Calculated properties

DFT (r2SCAN) predicts that Ba4Hf3O10 (I4/mmm) has a net magnetic moment μ of 0.0 μB per atom.

DFT (r2SCAN) predicts that Ge2RuY2 (C2/m) (remark: the magnetic order is undecided) has a maximum local magnetic moment of 0.06 μ_B, a saturation magnetization of 0.02 T, an abs((N_↑ − N_↓)/(N_↑ + N_↓)) at E_F of 26 % and a lowest energy among non-FM spin configurations, referenced to FM of 2 meV per magnetic atom.

DFT (r2SCAN) gives the (10-10) surface of Er6MnTe2 (P-62m) a vacuum work function of 3.0 eV.

hybrid DFT (HSE06) predicts that Ga4Al2O9 (P-3c1) has a calculated E_g (direct) of 5.73 eV, a calculated E_g^SOC of 5.58 eV, a crystallographic density D_x of 5.72 g cm⁻³ and a formation energy ΔE_cp relative to the most competing phases of 27 meV/atom.

r²SCAN+rVV10 predicts that KLi2P (Pmmn) has a cell volume per atom of 21 Å³/atom.

r²SCAN+U predicts that Zn2Fe3GaO8 (R-3m) has a rigidity modulus of 78 GPa and an E of 206 GPa.

DFT (r2SCAN) gives the (10-10) face of Al3Co2 (P-3m1) a surface formation energy of 1.9 J m⁻².

DFT (r2SCAN) gives Co3Ga9Sm2 (Cmcm) a width of the photon-energy interval showing hyperbolic behaviour of 0.00 eV, a chroma C* of 2, a color coordinate L* of 78, an a* value of 2, a color coordinate b* of -1.4 and a lowest plasma energy ħω_p over all polarisations of 2.30 eV.

DFT (r2SCAN) predicts that IrLa5S4 (I4/mmm) has a crystallographic density D_x of 6.51 g cm⁻³, a formation energy ΔE_cp relative to the most competing phases of 15 meV/atom, an E_coh per atom of 5.95 eV/atom and a N(E_F) of 0.63 per eV per atom.

r²SCAN+U gives MnNiO4Zn (Imma) a K_0 of 183 GPa.

r²SCANh gives AlBiCdTe (Pca21) a ΔE_f of -0.3 eV/atom.

r²SCAN+rVV10 predicts that Cs2K (I4/mmm) has a cell volume per atom of 103 Å³/atom.